First-principles data

Compound & Space group & Case & Method & Density of states within about 0.2 eV of the Fermi energy [states/eV per atom] \\
\hline
hexagonal Rh3 V1 & P6_3/mmc & (0001) slab, 8.5 Å film & PBEsol & 1.147 \\
ScPt2Si & Cmcm & (010) surface, 9.8 Å film & r2SCAN & 0.299 \\